Simulation summary

compound; symmetry; method; result
Cu2SrO2; I41/amd; Boltzmann equation in r2SCAN+U; "wave-like tunneling fraction of the lattice thermal conductivity at 300 K from the Boltzmann transport equation with r2SCAN+U 12.12 %; κ_lat anisotropy ratio (max/min) at 300 K from BTE calculations using r2SCAN with a Hubbard U correction 1.09; lowest directional κL at 300 K (r2SCAN+U, phonon BTE) 2.59 W/(m·K); mean relative phonon linewidth at 300 K (BTE, r2SCAN+U) 4.85 %; orientation-averaged phonon thermal conductivity at T = 300 K from r²SCAN+U Boltzmann transport calculations 2.67 W/(m·K)"
SrCoF5; P21/c; Boltzmann equation in r2SCAN+U; "wave-like tunneling fraction of the lattice thermal conductivity at 300 K from the Boltzmann transport equation with r2SCAN+U 50.44 %; mean phonon Γ/ω (r2SCAN+U, 300 K) 5.4 %"
Cr2ZnO4; Fd-3m; Boltzmann equation in r2SCAN+U; "wave-like tunneling fraction of the lattice thermal conductivity at 300 K from the Boltzmann transport equation with r2SCAN+U 1.00 %; mean relative phonon linewidth at 300 K (BTE, r2SCAN+U) 0.54 %"
CoSb2O6; P-31m; Boltzmann equation in r2SCAN+U; "wave-like tunneling fraction of the lattice thermal conductivity at 300 K from the Boltzmann transport equation with r2SCAN+U 1.74 %; mean relative phonon linewidth at 300 K (BTE, r2SCAN+U) 1.04 %"
MoCu2O5; C2/m; Boltzmann equation in r2SCAN+U; "wave-like tunneling fraction of the lattice thermal conductivity at 300 K from the Boltzmann transport equation with r2SCAN+U 23.00 %; mean phonon Γ/ω (r2SCAN+U, 300 K) 5.1 %"
MnCuAg2O4; P2/m; Boltzmann equation in r2SCAN+U; "wave-like tunneling fraction of the lattice thermal conductivity at 300 K from the Boltzmann transport equation with r2SCAN+U 2.00 %; mean phonon Γ/ω (r2SCAN+U, 300 K) 1.4 %"
CrOF; Pmn21; Boltzmann equation in r2SCAN+U; "wave-like tunneling fraction of the lattice thermal conductivity at 300 K from the Boltzmann transport equation with r2SCAN+U 2.00 %; mean relative phonon linewidth at 300 K (BTE, r2SCAN+U) 0.80 %"
TiGeO4; Cmmm; Boltzmann equation in r2SCAN+U+rVV10; "wave-like tunneling fraction of the lattice thermal conductivity at 300 K from the Boltzmann transport equation with r2SCAN+U 1.70 %; lowest directional κL at 300 K (r2SCAN+U, phonon BTE) 19.05 W/(m·K); κ_lat anisotropy ratio (max/min) at 300 K from BTE calculations using r2SCAN with a Hubbard U correction 1.77; mean relative phonon linewidth at 300 K (BTE, r2SCAN+U) 1.79 %; isotropic average of κph (300 K, r²SCAN+U including dispersion interactions) 24.72 W/(m·K)"
BaCu3O4; Cmmm; Boltzmann equation in r2SCAN+U; "wave-like tunneling fraction of the lattice thermal conductivity at 300 K from the Boltzmann transport equation with r2SCAN+U 6.46 %; mean phonon Γ/ω (r2SCAN+U, 300 K) 2.6 %"
γ-MoCuO4; -; Boltzmann equation in r2SCAN+U; "wave-like tunneling fraction of the lattice thermal conductivity at 300 K from the Boltzmann transport equation with r2SCAN+U 19.54 %; mean relative phonon linewidth at 300 K (BTE, r2SCAN+U) 2.81 %"
NiHo2BaO5; Immm; Boltzmann equation in r2SCAN+U; "wave-like tunneling fraction of the lattice thermal conductivity at 300 K from the Boltzmann transport equation with r2SCAN+U 12.80 %; mean relative phonon linewidth at 300 K (BTE, r2SCAN+U) 4.47 %"
Ni3P3O11; P21/c; Boltzmann equation in r2SCAN+U; "wave-like tunneling fraction of the lattice thermal conductivity at 300 K from the Boltzmann transport equation with r2SCAN+U 10.67 %; mean relative phonon linewidth at 300 K (BTE, r2SCAN+U) 1.55 %"
Ti2MnZnO6; R3; Boltzmann equation in r2SCAN+U; "wave-like tunneling fraction of the lattice thermal conductivity at 300 K from the Boltzmann transport equation with r2SCAN+U 9.22 %; mean relative phonon linewidth at 300 K (BTE, r2SCAN+U) 3.01 %"
ilmenite TiNiO3; R-3; Boltzmann equation in r2SCAN+U; "wave-like tunneling fraction of the lattice thermal conductivity at 300 K from the Boltzmann transport equation with r2SCAN+U 4.00 %; mean relative phonon linewidth at 300 K (BTE, r2SCAN+U) 2.00 %"
V4LiO10; P1; Boltzmann equation in r2SCAN+U; "wave-like tunneling fraction of the lattice thermal conductivity at 300 K from the Boltzmann transport equation with r2SCAN+U 28.83 %; mean phonon Γ/ω (r2SCAN+U, 300 K) 6.4 %"
Au2CaO4; I41/a; Boltzmann equation in r2SCAN+U; "wave-like tunneling fraction of the lattice thermal conductivity at 300 K from the Boltzmann transport equation with r2SCAN+U 1.70 %; κ_lat anisotropy ratio (max/min) at 300 K from BTE calculations using r2SCAN with a Hubbard U correction 1.09; lowest directional κL at 300 K (r2SCAN+U, phonon BTE) 10.98 W/(m·K); mean phonon Γ/ω (r2SCAN+U, 300 K) 1.1 %; average κ_lat (r2SCAN+U, 300 K) 11.32 W/(m·K)"
CrTlP2O7; P21/c; Boltzmann equation in r2SCAN+U; "wave-like tunneling fraction of the lattice thermal conductivity at 300 K from the Boltzmann transport equation with r2SCAN+U 31.14 %; mean relative phonon linewidth at 300 K (BTE, r2SCAN+U) 2.75 %"
Mn13Cu11O32; C2/m; Boltzmann equation in r2SCAN+U; "wave-like tunneling fraction of the lattice thermal conductivity at 300 K from the Boltzmann transport equation with r2SCAN+U 14.81 %; mean relative phonon linewidth at 300 K (BTE, r2SCAN+U) 2.09 %"
MnMgBi2O6; R3; Boltzmann equation in r2SCAN+U; "wave-like tunneling fraction of the lattice thermal conductivity at 300 K from the Boltzmann transport equation with r2SCAN+U 12.34 %; mean relative phonon linewidth at 300 K (BTE, r2SCAN+U) 3.72 %"
FePO4·H2O; C2/c; Boltzmann equation in r2SCAN+U; "wave-like tunneling fraction of the lattice thermal conductivity at 300 K from the Boltzmann transport equation with r2SCAN+U 6.96 %; mean relative phonon linewidth at 300 K (BTE, r2SCAN+U) 2.13 %"
pyrophanite (MnTiO3); R-3; Boltzmann equation in r2SCAN+U; "wave-like tunneling fraction of the lattice thermal conductivity at 300 K from the Boltzmann transport equation with r2SCAN+U 6.00 %; mean phonon Γ/ω (r2SCAN+U, 300 K) 2.5 %"
NiGaCrO4; P4122; Boltzmann equation in r2SCAN+U; "wave-like tunneling fraction of the lattice thermal conductivity at 300 K from the Boltzmann transport equation with r2SCAN+U 0.99 %; mean phonon Γ/ω (r2SCAN+U, 300 K) 0.6 %"
V4Y3GdO16; C222; Boltzmann equation in r2SCAN+U; "wave-like tunneling fraction of the lattice thermal conductivity at 300 K from the Boltzmann transport equation with r2SCAN+U 9.39 %; mean relative phonon linewidth at 300 K (BTE, r2SCAN+U) 2.08 %"
TaMnO4; P-1; Boltzmann equation in r2SCAN+U; "wave-like tunneling fraction of the lattice thermal conductivity at 300 K from the Boltzmann transport equation with r2SCAN+U 4.30 %; mean phonon Γ/ω (r2SCAN+U, 300 K) 1.6 %"